First-principles data

When Mn₂FeGeO₆ in Pna2₁ is calculated with r²SCAN+U, the largest atom-resolved magnetic moment is 4.05 μ_B, the saturation magnetisation μ_0M_s is 0.00 T and the E(lowest non-FM order) − E(FM) is -3 meV per magnetic atom.
We ran HSE06 on the bismuth osmium oxide BiOsO₄ in P2₁/c and found that its largest atom-resolved magnetic moment is 1.09 μ_B and its saturation magnetisation μ_0M_s is 0.00 T.
When MnAlBO₅ in Pnnm is calculated with r²SCAN+U, the largest atom-resolved magnetic moment is 2.51 μ_B, the saturation magnetisation μ_0M_s is 0.00 T and the E(lowest non-FM order) − E(FM) is -6 meV per magnetic atom.
We ran r²SCAN+U+rVV10 on Sr4Mn2NCl9 in I-42m and found that its largest atom-resolved magnetic moment is 3.75 μ_B, its saturation magnetisation μ_0M_s is 0.00 T and its E(lowest non-FM order) − E(FM) is -266 meV per magnetic atom.
When the strontium iron arsenide SrFe₂As₂ in I4/mmm is calculated with r²SCAN, the largest atom-resolved magnetic moment is 2.86 μ_B, the saturation magnetisation μ_0M_s is 0.00 T, the unsigned degree of spin polarisation at E_F is 0.00 % and the E(lowest non-FM order) − E(FM) is -225.8 meV per magnetic atom. Experimentally, SrFe2As2 (I4/mmm) has an ordered moment of 0.94 μB (for Fe).
When the tungsten manganese silicide W₄MnSi₂ in C2 is calculated with r²SCAN, the largest atom-resolved magnetic moment is 2.89 μ_B, the saturation magnetisation μ_0M_s is 0.00 T, the unsigned degree of spin polarisation at E_F is 0.00 % and the E(lowest non-FM order) − E(FM) is -12 meV per magnetic atom.
When MoPt2-type CrNi2 in Immm is calculated with PBEsol (remark: the magnetic order is undecided), the largest atom-resolved magnetic moment is 0.74 μ_B, the saturation magnetisation μ_0M_s is 0.00 T, the unsigned degree of spin polarisation at E_F is 0.00 % and the E(lowest non-FM order) − E(FM) is -3 meV per magnetic atom.
When AlCrO2 in R-3m is calculated with r²SCAN, the largest atom-resolved magnetic moment is 2.87 μ_B, the saturation magnetisation μ_0M_s is 0.00 T, the unsigned degree of spin polarisation at E_F is 0.00 % and the E(lowest non-FM order) − E(FM) is -429 meV per magnetic atom.
We ran r²SCAN on Al2Mo2O7 in P-1 and found that its largest atom-resolved magnetic moment is 0.37 μ_B, its saturation magnetisation μ_0M_s is 0.00 T and its E(lowest non-FM order) − E(FM) is -14 meV per magnetic atom.
When the copper hafnium oxide Cu₂HfO₄ in Imma is calculated with r²SCAN, the largest atom-resolved magnetic moment is 0.72 μ_B, the saturation magnetisation μ_0M_s is 0.29 T, the unsigned degree of spin polarisation at E_F is 100 % and the E(lowest non-FM order) − E(FM) is 12 meV per magnetic atom.
When Ni₂SiO₅ in P1̄ is calculated with r²SCAN+U, the largest atom-resolved magnetic moment is 1.55 μ_B, the saturation magnetisation μ_0M_s is 0.28 T, the unsigned degree of spin polarisation at E_F is 100 % and the E(lowest non-FM order) − E(FM) is 5 meV per magnetic atom.
When Mn(SO₄)F in C2/c is calculated with r²SCAN+U, the largest atom-resolved magnetic moment is 3.45 μ_B, the saturation magnetisation μ_0M_s is 0.42 T and the E(lowest non-FM order) − E(FM) is 3.6 meV per magnetic atom.